Calculated properties

amorphous Ga-Zn oxide (Ga:Zn = 1:5), O atom (bonded to 1 Ga and 3 Zn; 2.86 Å from the defect) at an O vacancy holding one H (charge +1; as H on metal; the missing O was bonded to 4 Zn; nearest metals Zn at 1.9 Å, Zn at 2.0 Å, Zn at 2.0 Å, Zn at 2.4 Å and Zn at 3.1 Å)
functional: HSE06 on r2SCAN geometries
remark: such values missed their lab check; a learned potential made the glass
C_Q(¹⁷O): 3.41 MHz

amorphous oxide with a metal composition of In:Ga:Zn = 3:1:1, O atom (bonded to 2 In and 1 Ga; 3.37 Å from the defect) at an O vacancy (charge 0; the missing O was bonded to 2 In and 2 Zn; nearest metals Zn at 1.6 Å, Zn at 1.8 Å, In at 1.8 Å, In at 2.5 Å and Zn at 3.7 Å)
functional: HSE06 on r2SCAN geometries
remark: such values missed their lab check; a learned potential made the glass
C_Q(¹⁷O): 4.15 MHz

amorphous In-Ga oxide (In:Ga = 2:1), O atom (bonded to 2 In and 1 Ga; 3.59 Å from the defect) at an O vacancy (charge 0; the missing O was bonded to 4 In; nearest metals In at 1.8 Å, In at 2.1 Å, In at 2.3 Å, In at 2.7 Å and Ga at 3.7 Å)
functional: HSE06 on r2SCAN geometries
remark: such values missed their lab check; a learned potential made the glass
C_Q(¹⁷O): 5.72 MHz

amorphous Ga-Zn-O with Ga:Zn = 2:1, O atom (bonded to 3 Ga; 3.04 Å from the defect) at an O vacancy holding two H (charge +2; as one H on metal and a hydroxyl; the missing O was bonded to 2 Ga and 1 Zn; nearest metals Ga at 1.7 Å, Zn at 2.0 Å, Ga at 2.5 Å, Zn at 2.9 Å and Ga at 3.1 Å)
functional: HSE06 on r2SCAN geometries
remark: such values missed their lab check; a learned potential made the glass; includes a lasting rearrangement of the glass
C_Q(¹⁷O): 5.91 MHz

amorphous In-Ga-O with In:Ga = 1:5, O atom (bonded to 3 Ga; 2.43 Å from the defect) (the higher in coupling of 2 such) at an O vacancy (charge +2; the missing O was bonded to 1 In and 2 Ga; nearest metals Ga at 2.2 Å, Ga at 2.4 Å, Ga at 2.8 Å, Ga at 2.8 Å and In at 2.9 Å)
functional: HSE06 on r2SCAN geometries
remark: such values missed their lab check; a learned potential made the glass
C_Q(¹⁷O): 6.18 MHz

amorphous oxide with a metal composition of In:Ga:Zn = 1:2:1, O atom (bonded to 1 In, 2 Ga and 1 Zn; 2.55 Å from the defect) at interstitial H (charge -1; as H on metal; nearest metals Ga at 1.6 Å, Zn at 2.1 Å, In at 2.8 Å, Zn at 3.0 Å and Zn at 3.2 Å)
functional: r2SCAN
remark: such values missed their lab check; a learned potential made the glass; usually not the lowest form at this charge
C_Q(¹⁷O): 2.23 MHz
quadrupolar asymmetry: 0.39

amorphous oxide with a metal composition of In:Ga:Zn = 2:3:1, O atom (bonded to 2 In, 1 Ga and 1 Zn; 3.68 Å from the defect) at an O vacancy (charge 0; the missing O was bonded to 1 In and 2 Ga; nearest metals In at 1.6 Å, Ga at 1.8 Å, Ga at 2.1 Å, In at 2.9 Å and In at 3.6 Å)
functional: LAK on r2SCAN geometries
remark: such values missed their lab check; a learned potential made the glass
C_Q(¹⁷O): 3.20 MHz

amorphous In-Ga-Zn oxide (In:Ga:Zn = 5:1:6), O atom (bonded to 3 In and 1 Zn; 3.67 Å from the defect) at an O vacancy (charge +2; the missing O was bonded to 3 In and 1 Ga; nearest metals In at 2.4 Å, In at 2.5 Å, Ga at 2.6 Å, In at 2.8 Å and Zn at 3.4 Å)
functional: HSE06 on r2SCAN geometries
remark: such values missed their lab check; a learned potential made the glass
C_Q(¹⁷O): -2.28 MHz

amorphous In-Ga-Zn oxide (In:Ga:Zn = 1:3:6), O atom (bonded to 1 Ga and 2 Zn; 3.22 Å from the defect) at an O vacancy (charge 0; the missing O was bonded to 1 Ga and 3 Zn; nearest metals Ga at 1.6 Å, Zn at 1.6 Å, Zn at 2.1 Å, Zn at 2.4 Å and Ga at 3.4 Å)
functional: HSE06 on r2SCAN geometries
remark: such values missed their lab check; a learned potential made the glass
C_Q(¹⁷O): 5.03 MHz

amorphous In-Zn-O with In:Zn = 5:1, O atom (bonded to 4 In; 3.43 Å from the defect) at interstitial H (charge -1; as a hydroxyl; nearest metals Zn at 2.2 Å, In at 2.3 Å, In at 2.6 Å, In at 2.8 Å and In at 3.4 Å)
functional: HSE06 on r2SCAN geometries
remark: such values missed their lab check; a learned potential made the glass; it may ionize in a larger cell; metals trap two of the electrons, and in HSE06 such forms are almost never as stable as charge +1; the sign means little, as η is near 1
C_Q(¹⁷O): -1.63 MHz

amorphous oxide with a metal composition of In:Ga:Zn = 4:1:1, O atom (bonded to 2 In and 1 Ga; 3.35 Å from the defect) at an O vacancy holding one H (charge +1; as H on metal; the missing O was bonded to 3 In; nearest metals In at 2.1 Å, In at 2.2 Å, In at 2.2 Å, In at 3.0 Å and In at 3.5 Å)
functional: HSE06 on r2SCAN geometries
remark: such values missed their lab check; a learned potential made the glass
C_Q(¹⁷O): 6.08 MHz

amorphous Ga-Zn-O with Ga:Zn = 1:1, O atom (of a hydroxyl; neighbours Ga at 1.88 Å (which has 4 O), Ga at 1.90 Å (4 O); H at 1.003 Å; 1.0 Å from the defect) at interstitial H (charge +1; as a hydroxyl; nearest metals Ga at 2.4 Å, Ga at 2.5 Å, Zn at 2.8 Å, Zn at 2.8 Å and Ga at 3.0 Å)
functional: LAK on r2SCAN geometries
remark: such values missed their lab check; a learned potential made the glass
C_Q(¹⁷O): 7.06 MHz
quadrupolar asymmetry: 0.46

amorphous oxide with a metal composition of In:Ga:Zn = 10:1:1, O atom (bonded to 2 In and 1 Zn; 3.08 Å from the defect) at an O vacancy holding one H (charge +1; as H on metal; the missing O was bonded to 3 In and 1 Ga; nearest metals Ga at 1.8 Å, In at 2.2 Å, In at 2.5 Å, In at 2.8 Å and In at 3.6 Å)
functional: LAK on r2SCAN geometries
remark: such values missed their lab check; a learned potential made the glass; the structure isn't a minimum in HSE06
C_Q(¹⁷O): 3.20 MHz

amorphous In-Zn-O with In:Zn = 1:5, O atom (bonded to 1 In and 3 Zn at 1.96 to 2.23 Å), quenched sample no. 3, free of defects
functional: r2SCAN
remark: such values missed their lab check; a learned potential made the glass
C_Q(¹⁷O): -2.82 MHz
quadrupolar asymmetry: 0.55

amorphous oxide with a metal composition of In:Ga:Zn = 1:1:2, O atom (bonded to 1 In, 1 Ga and 1 Zn; 2.88 Å from the defect) at an O vacancy (charge 0; the missing O was bonded to 1 Ga and 2 Zn; nearest metals Zn at 1.6 Å, Ga at 1.6 Å, Zn at 2.1 Å, Zn at 3.3 Å and Ga at 3.3 Å)
functional: LAK on r2SCAN geometries
remark: such values missed their lab check; a learned potential made the glass; includes a lasting rearrangement of the glass
C_Q(¹⁷O): 3.89 MHz

amorphous In-Zn oxide (In:Zn = 1:1), O atom (bonded to 2 In and 1 Zn; 3.17 Å from the defect) at interstitial H (charge +1; as a hydroxyl; nearest metals In at 2.6 Å, In at 2.7 Å, In at 2.8 Å, Zn at 3.0 Å and In at 3.1 Å)
functional: r2SCAN
remark: such values missed their lab check; a learned potential made the glass
C_Q(¹⁷O): 2.47 MHz
quadrupolar asymmetry: 0.52

amorphous oxide with a metal composition of In:Ga:Zn = 1:3:2, O atom (bonded to 1 In, 1 Ga and 1 Zn; 3.47 Å from the defect) at an O vacancy with one H 2.5 Å away (charge -1; as H on metal; the missing O was bonded to 2 In, 1 Ga and 1 Zn; the metals nearest to the vacant site are In at 1.8 Å, In at 1.9 Å, Ga at 2.3 Å, Zn at 2.5 Å and Zn at 3.7 Å)
functional: LAK on r2SCAN geometries
remark: such values missed their lab check; a learned potential made the glass; metals trap two of the electrons, and in HSE06 such forms are almost never as stable as charge +1
C_Q(¹⁷O): 4.59 MHz

amorphous InGaZnO4, O atom (bonded to 3 In; 2.58 Å from the defect) at an O vacancy with one H 4.0 Å away (charge -1; as H on metal; the missing O was bonded to 1 In, 1 Ga and 1 Zn; the metals nearest to the vacant site are Ga at 1.4 Å, In at 1.7 Å, Zn at 2.2 Å, Zn at 3.3 Å and In at 3.5 Å)
functional: LAK on r2SCAN geometries
remark: such values missed their lab check; a learned potential made the glass; metals trap two of the electrons, and in HSE06 such forms are almost never as stable as charge +1
C_Q(¹⁷O): 4.89 MHz

amorphous Ga-Zn oxide (Ga:Zn = 1:2), O atom (bonded to 1 Ga and 3 Zn; 3.44 Å from the defect) at interstitial H (charge -1; as a hydroxyl; nearest metals Zn at 2.2 Å, Zn at 2.4 Å, Zn at 2.4 Å, Zn at 2.5 Å and Zn at 2.6 Å)
functional: LAK on r2SCAN geometries
remark: such values missed their lab check; a learned potential made the glass; metals trap two of the electrons, and in HSE06 such forms are almost never as stable as charge +1; includes a lasting rearrangement of the glass
C_Q(¹⁷O): 2.88 MHz

amorphous In-Ga-O with In:Ga = 1:1, O atom (bonded to 2 In and 1 Ga; to 3 In and 1 Ga without the defect; 3.09 Å from the defect) at an O vacancy (charge +2; the missing O was bonded to 1 In and 2 Ga; nearest metals Ga at 1.8 Å, Ga at 2.3 Å, In at 2.5 Å, In at 3.1 Å and In at 3.4 Å)
functional: LAK on r2SCAN geometries
remark: such values missed their lab check; a learned potential made the glass
C_Q(¹⁷O): 4.41 MHz

amorphous form of Ga2O3, O atom (bonded to 3 Ga at 1.85 to 1.94 Å), quenched sample no. 8, free of defects
functional: HSE06 on r2SCAN geometries
remark: such values missed their lab check; a learned potential made the glass
C_Q(¹⁷O): 5.35 MHz

amorphous oxide with a metal composition of In:Ga:Zn = 3:2:1, O atom (bonded to 3 In and 1 Ga; 2.52 Å from the defect) at interstitial H (charge -1; as H on metal; nearest metals Ga at 1.7 Å, In at 2.1 Å, In at 2.1 Å, In at 2.9 Å and Ga at 3.2 Å)
functional: HSE06 on r2SCAN geometries
remark: such values missed their lab check; a learned potential made the glass; usually not the lowest form at this charge
C_Q(¹⁷O): 2.40 MHz

amorphous oxide with a metal composition of In:Ga:Zn = 2:1:3, O atom (bonded to 1 In, 1 Ga and 2 Zn; to 2 In, 1 Ga and 2 Zn without the defect; 3.48 Å from the defect) at interstitial H (charge -1; as H on metal; nearest metals Zn at 1.9 Å, In at 1.9 Å, Zn at 2.1 Å, Zn at 2.2 Å and In at 3.4 Å)
functional: HSE06 on r2SCAN geometries
remark: such values missed their lab check; a learned potential made the glass; usually not the lowest form at this charge; includes a lasting rearrangement of the glass; the sign means little, as η is near 1
C_Q(¹⁷O): -1.69 MHz

amorphous In-Ga-O with In:Ga = 1:2, O atom (bonded to 1 In and 2 Ga; 3.54 Å from the defect) at an O vacancy holding one H (charge +1; as H on metal; the missing O was bonded to 1 In and 2 Ga; nearest metals Ga at 1.7 Å, In at 2.0 Å, Ga at 2.6 Å, Ga at 3.3 Å and In at 3.4 Å)
functional: HSE06 on r2SCAN geometries
remark: such values missed their lab check; a learned potential made the glass
C_Q(¹⁷O): 6.52 MHz